DFT results

crystal & system & theory & remark & defect-induced increase in the s-electron population of the atom's sphere \\
\hline
amorphous InGaZnO$_4$ cooled from the melt at 270 K/ps & In atom (with a share of the trapped electrons; neighbours O at 2.22, 2.25, 2.25, 2.28 and 2.30 Å; nearest metal Ga at 2.92 Å; 1.92 Å from the defect) at an O vacancy (charge 0; the missing O was bonded to 1 In, 1 Ga and 2 Zn; nearest metals Ga at 1.5 Å, In at 1.9 Å, Zn at 2.2 Å, Zn at 2.5 Å and In at 3.5 Å) & DFT (r2SCAN) & a learned potential made the glass & 0.06 \\